Compound & Space group & System & Functional & Result \\
\hline
GeSi5C5Sn & P2 & - & r2SCAN & length of lattice vector a 4.683 angstrom; unit cell dimension b 4.676 angstrom; c lattice constant 7.329 angstrom \\
Zn3GaAlN4 & Cc & - & PBEsol & polycrystalline shear modulus in the Voigt-Reuss-Hill approximation 26.51 GPa; Young's modulus (Voigt–Reuss–Hill average) 73.03 GPa; polycrystalline Poisson's ratio ν (Hill average) 0.378 \\
aluminum trichloride (AlCl3) & - & tin replacing aluminum in a sheet, 1/8 substitution & r²SCAN+rVV10 & ionization potential 5.8 eV \\
BiFSe$_2$Sr & - & Si dopant on a Bi site (Si$_{\mathrm{Bi}}$) in a sheet, 1 out of 4 & r2SCAN & total spin moment per cell 1 Bohr magnetons; largest single-site spin moment (m$_{max}$) 0.280 Bohr magnetons \\